Simulation summary

Calculations on a Zn atom (bonded to 4 O; 2.85 Å from the defect) at an O vacancy (charge 0; the missing O was bonded to 1 In, 1 Ga and 1 Zn; nearest metals In at 1.5 Å, Zn at 1.7 Å, Ga at 2.7 Å, Zn at 2.9 Å and Zn at 3.5 Å) in low-density amorphous structure of InGaZnO4 at 4.75 grams per cubic centimetre with r2SCAN (remark: such values missed their lab check; a learned potential made the glass; includes a lasting rearrangement of the glass) yield a ⁶⁷Zn NQCC (C_Q) of 22.5 MHz and a η_Q of 0.72.